First-principles data

Within DFT-r2SCAN, orthorhombic O5 U1 W1 (No. 17) is found to have a volume per atom of 14.2 Å3/atom.